1. CrCu₃ intermetallic in Pmmn, no. 59: DFT (r2SCAN) net magnetization 0.0 Bohr magnetons per atom
2. AgPd₇Al₈ intermetallic in Cm, no. 8: PET-OMat-S (machine-learned potential) min. optical phonon freq. at Γ (imag. as negative) 67.19 cm^-1